* TlLaMoO5 (P4/nmm), at p = 3 GPa: HSE06@PBE calculated E_g^dir 4.462 eV